NbVNi2 [Imma] by PET-OMat-S (machine-learned potential) → average volume per atom 13 Å3/atom